Q: What does HSE06 on r²SCAN+rVV10 geometries give for SrTiO3 (perovskite, 8 f.u. cell, 7 Ca in place of Sr) (disorder modeled by one quasirandom supercell at zero stress) (remark: not checked against measurements)?
A: The energy of formation from the perovskites, 0.125 SrTiO3 + 0.875 CaTiO3 is 28.2 meV per formula unit.

Task: estimate the r²SCAN on HSE06 geometries result for the O_i-H_i complex in cubic In2O3 (charge 0, spin 1/2, about C1 symmetry, nucleus: O with 2 In at 2.13 to 2.18 Å and 1 O at 2.42 Å, part of the defect and with the most spin) (remark: this charge is never the stable one).
Answer: ¹⁷O quadrupole coupling constant -12.6 MHz and Voronoi spin population of the atom 0.720 electrons

Task: estimate the LAK on r²SCAN geometries result for an O vacancy (charge +1; the missing O was bonded to 1 In, 1 Ga and 1 Zn; nearest metals Ga at 1.7 Å, Zn at 2.0 Å, In at 2.5 Å, Ga at 3.1 Å and In at 3.5 Å) in a-InGaZnO (In:Ga:Zn = 1:3:2) (remark: not checked against measurements; a learned potential made the glass; this form is never the stable one in HSE06).
Answer: rms EPR linewidth ΔB_rms (whole pattern, In, Ga and H hyperfine structure) 61.6 mT, rms EPR linewidth ΔB_rms (whole pattern, In, Ga and H hyperfine structure, top-contributing nucleus left out) 5.6 mT and spin delocalization (participation ratio, fraction of the ~170-atom cell) 0.044

Q: What does RPBE//rev-vdW-DF2 give for the reaction 2 Ru(CO)5(g) + Si3H8(g) → Ru2Si3(s) + 10 CO(g) + 4 H2(g) (remark: this method missed its lab check, putting depositions too far uphill)?
A: The reaction energy without zero-point or thermal corrections is 3.17 eV, the ΔG_rxn (200 °C, each gas at 1 bar) is -4.10 eV, the ΔG_rxn (300 °C, each gas at 1 bar) is -5.47 eV and the ΔG_rxn (400 °C, each gas at 1 bar) is -6.83 eV.

Q: What does r²SCAN+rVV10 give for the reaction O-H* + TaCl5 → O-TaCl4* + HCl (first ligand exchange) on α-Al2O3(0001), hydroxylated, 15.3 bridging OH groups/nm² (periodic surface cell, 1.37 nm²) (remark: not checked against measurements)?
A: The pre-reaction adsorption energy, negative when bound is -1.41 eV, the net reaction energy including product desorption, from separated reactants to separated products is -0.74 eV, the best-site reaction energy including product desorption, from separated reactants to separated products (best of the sites found) is -1.62 eV, the reaction energy ΔE, separated reactants → adsorbed products (before desorption) is -1.25 eV and the desorption energy E_des (gaseous product) is 0.51 eV.

Task: estimate the r²SCAN+rVV10 result for polar orthorhombic (Pca21) Hf0.5Zr0.5O2 with Mg on 6.25% of the cation sites and compensating vacancies on 3.12% of the O sites ((111) film at +2% biaxial strain, one quasi-random Hf15Zr15Mg2O62 cell, single domain, axis 1 the long one and 3 along the polarization as counted from fluorite) (remark: not checked against measurements).
Answer: stiffness tensor element c11 292 GPa, stiffness tensor element c22 367 GPa, stiffness tensor element c33 376 GPa, stiffness tensor element c23 118 GPa, stiffness tensor element c13 83 GPa and stiffness tensor element c12 106 GPa

Q: What does rev-vdW-DF2 give for the reaction 1/2 [RuCl2(CO)3]2(g) + SiH4(g) → Ru(s) + SiCl2(g) + 3 CO(g) + 2 H2(g) (remark: this method missed its lab check, putting depositions too far uphill)?
A: The reaction energy without zero-point or thermal corrections is 2.97 eV, the ΔG_rxn (200 °C, each gas at 1 bar) is -0.40 eV, the ΔG_rxn (300 °C, each gas at 1 bar) is -1.03 eV and the ΔG_rxn (400 °C, each gas at 1 bar) is -1.66 eV.

Q: What does PBEsol give for wurtzite GaN co-doped with Ca (16.7% of cation sites) and Ti (16.7% of cation sites) (cell relaxed to zero stress, single Ga32Ca8Ti8N48 SQS, all units switched together via the layered hexagonal phase) (remark: not checked against measurements)?
A: The switching barrier Eb is 246.2 meV per formula unit, the energy of the switched state relative to the initial state, with the dopant sites unchanged is 0.3 meV per formula unit and the Ps = ΔP/2 along the c axis is 120.5 μC/cm².

Q: What does RPBE//rev-vdW-DF2 give for SiHCl2 adsorbed on Ni/Si-terminated NiSi(111) precovered with 1.9 (Cp) per nm² (1.54 nm² cell) (remark: the same calculation in rev-vdW-DF2 missed its lab check on clean surfaces; the clean surface's cell may differ in width)?
A: The E_ads − E_ads(clean surface), positive if weaker is -0.02 eV.

Q: What does r2SCAN give for polar orthorhombic (Pca21) HfO2 with Sc on 12.5% of the cation sites and Nb on 12.5% of the cation sites (stress-free, one quasi-random Hf24Sc4Nb4O64 cell, uniform polarization reversal through the tetragonal structure) (remark: not checked against measurements)?
A: The switching barrier Eb is 70.2 meV per formula unit, the energy of the switched state relative to the initial state, with the dopant sites unchanged is -0.6 meV per formula unit and the Ps = ΔP/2 along the c axis is 52.9 μC/cm².

Task: estimate the PBEsol + Boltzmann transport with electron-phonon scattering result for B19 Mg0.5Cd0.5 (lattice constants ordered as b < a < c) (remark: the same calculation in r2SCAN missed its lab check on Hall coefficients for a constant mean free path).
Answer: low-field Hall coefficient R0 for H ∥ a at T = 295 K 0.610 ×10⁻¹⁰ m³/C, initial slope dρ_H/dB of the ordinary Hall resistivity for B ∥ b at 295 K (negative if electron-like) 0.319 ×10⁻¹⁰ m³/C, ordinary weak-field Hall coefficient at 295 K with the field along the c axis (negative for electron-like carriers) 1.33 ×10⁻¹⁰ m³/C, ordinary ⟨RH⟩ (295 K, B → 0, orientation average) 0.753 ×10⁻¹⁰ m³/C and lattice-scattering-limited Hall mobility at 295 K based on averages over directions 12 cm²/Vs

Q: What does optB86b-vdW on r²SCAN geometries give for vacancy-assisted Cu migration in TaN (space group No. 187) (substitutional on the N site, paired with V_N) (remark: not checked against measurements; may not be converged with the cell's size)?
A: The binding energy of the solute–vacancy pair (positive values mean binding) is 0.83 eV.

Q: What does B2GP-PLYP-D3(BJ)//ωB97X-D3(BJ) give for the gas-phase dissociative electron attachment e⁻ + SnH(NMe2)2 → Sn(NMe2)2⁻ + H (remark: not checked against measurements)?
A: The thermodynamic energy threshold E_thr at 0 K is 0.63 eV.

Task: estimate the HSE06 ΔSCF on r²SCAN+rVV10 geometries result for an N atom (in C6H18N3Ti; bonded to 2 C and Ti; one of 3 alike) of the adsorbed product of the step Si-H* + Ti(NMe2)4 → Si-Ti(NMe2)3* + HNMe2 on Si(100)-(2×1), with one H on each dimer atom (coverage 0.85 per nm²) (remark: its lab check passed, but had no case like this; the product may have lower forms).
Answer: N 1s BE (vs. E_vac of the adsorbate-free surface, one-point calibration to experiment) 402.97 eV

Q: What does r²SCAN on HSE06 geometries give for the V_Si-V_C complex in 3C-SiC (space group No. 216) (3C polytype, charge 0, spin 1, about C3v symmetry, nucleus: Si with 4 C at 1.83 to 1.91 Å, 1.83 Å from the atom with the most spin, mean of 6 alike) (remark: the isotropic part lacks core polarization)?
A: The isotropic ²⁹Si hyperfine parameter A_iso is 10.1 MHz and the anisotropic part b of the silicon-29 hyperfine interaction (where A∥ = a + 2b) is -0.49 MHz.

Task: estimate the RPBE result for Al at the Σ3 (112)[1-10] symmetric tilt grain boundary in fcc Rh (one solute atom per 0.71 nm²) (remark: the same calculation in r2SCAN missed its lab check).
Answer: lowest segregation energy, referenced to a substitutional site in bulk Rh (negative values favour segregation) -0.09 eV

Task: estimate the HSE06 ΔSCF result for a Si atom (bonded to 4 N at 1.72 to 1.83 Å; 1.8 Å into the amorphous Si3N4 from the interface at the metal face (0001) of Al0.25Ga0.75N) in a stack of Si3N4 on the polar planes of Al0.25Ga0.75N (remark: atoms' shifts narrowly missed their lab check; one small model of the interface; the frozen core made Si's shifts 12% too large in test molecules).
Answer: silicon 2p binding energy minus its average over the interior of the amorphous Si3N4 layer -0.28 eV

Q: What does LAK + Landauer transport give for C_i at the Σ3 (111)[1-10] STGB in CsCl-type NiAl (GB solute coverage = 7.04 atoms nm⁻²) (remark: the same calculation in r2SCAN missed its lab check on pure metals' clean boundaries; may not be converged)?
A: The ΔγGB (specific resistance change from the clean GB) is 0.389 fΩ m², the RA is 1.11 fΩ m², the mean electron reflectivity is 54.4 % and the Landauer G/A is 0.4914 ×10¹⁵ S/m².

Task: estimate the rev-vdW-DF2//r²SCAN+rVV10 result for (3-aminopropyl)triethoxysilane adsorbed on hydroxylated anatase TiO2(001), with 4.7 terminal OH per nm² (adsorbed as the whole molecule, 0.78 per square nanometre) (remark: not checked against measurements; the real surface's reconstruction is left out).
Answer: E_ads (negative for stable adsorption) -1.66 eV

Q: What does PBEsol ΔSCF on HSE06 geometries give for an O atom (bonded to 2 Ga at 1.87 to 1.96 Å and 1 In at 2.24 Å; 2.7 Å from the defect's centre; 2.5 Å into the amorphous InGa3Zn2O8 from the interface) at an O vacancy (charge 0; 2.5 Å into the amorphous InGa3Zn2O8 from the interface) in a stack of amorphous HfO2/amorphous InGa3Zn2O8 heterostructure (remark: atoms' shifts narrowly missed their lab check; one small model of the interface)?
A: The ΔEB(O 1s) relative to the same atom in the defect-free system is 0.10 eV, the ΔEB^initial(O 1s) vs. the same atom without the defect is 0.21 eV and the O 1s ΔBE, final-state part (with defect minus without, same atom) is -0.11 eV.

Task: estimate the transition-state theory on ωB97M-V//r²SCAN+rVV10 result for the reaction HfCl4 → HfCl3* + Cl* at a full inhibitor layer of trimethoxy(propyl)silane (bound by Si(nPr)(OMe)3 + H* → SiC5H13O2* + CH4O; 2.5 per nm²) on amorphous HfO2 with 6.7×10¹⁴ OH/cm² (A = 1.19 nm², P = 10 Pa) (remark: not checked against measurements; from a constrained structure, not a true saddle; in the adsorbed product the ligand only bridges to the surface; one patch of a glass that a learned potential made; the top may be a constrained point on the way into the layer; with estimated vibrations).
Answer: decadic logarithm of the reverse reaction rate constant, k in s⁻¹, at 250 °C 4.2

Task: estimate the r²SCAN+SOC result for Heusler LuPd2In (DFT-r2SCAN optimised crystal structure).
Answer: ballistic conductance per unit area across the (001) plane 0.695 ×10¹⁵ S/m², ballistic conductance per unit area across the (110) plane 0.739 ×10¹⁵ S/m² and ballistic conductance per unit area across the (111) plane 0.781 ×10¹⁵ S/m²

Task: estimate the r2SCAN result for Ru migration by the vacancy mechanism in Nb (space group Im-3m) (on Nb's site, paired with a vacancy of Nb) (remark: not checked against measurements).
Answer: Em (3D) 1.78 eV, energy of the highest solute–vacancy exchange transition state above the lowest-energy solute–vacancy pair 1.78 eV and binding energy of the solute–vacancy pair (positive values mean binding) 0.23 eV

Task: estimate the CCSD(T)//ωB97X-D3(BJ) result for the gas-phase dissociative electron attachment e⁻ + IrCl(CO)2 → IrCl(CO)⁻ + CO (remark: not checked against measurements).
Answer: thermodynamic energy threshold E_thr at 0 K -0.82 eV